DFT-PBE gives the (11-20) surface of NbMoN2 (P3m1) (7.3 Å film) a work function φ of 3.85 eV.
WC predicts that the (110) surface of beta1-NiZn (P4/mmm) (9.4 Å film) (remark: doubtful) has a work function φ of 4.61 eV.
WC predicts that the (111) AuCu3-type YSn<sub>3</sub> surface (Pm-3m, cubic) (film thickness 13.4 Å) has a work function φ of 3.98 eV.
DFT-r2SCAN gives the (11-20) surface of L11 NiCu (R-3m) (6.2 Å film) (remark: doubtful) a work function φ of 4.46 eV.